With MACE-MPA-0 (machine-learned potential), we obtain for orthorhombic HfZr₃O₈ (space group Amm2) an atomic volume of 12 Å3/atom.